Calculated properties

crystal & case & theory & remark & formation energy (charge 0) [eV] \\
\hline
interstitial H near the Al$_{2}$O$_{3}$/Si(001) interface & 1.0 Å into the amorphous Al2O3 from interface 2, the lower (001) face of Si against Al2O3, bonded to 1 O at charge +1, bonded to 1 Si at charge -1, Fermi level at the VBM of Si, against H2 molecules & HSE06 & one site in one model; its rebonding leaves an atom further out short of a bond; not checked against measurements & 1.59 \\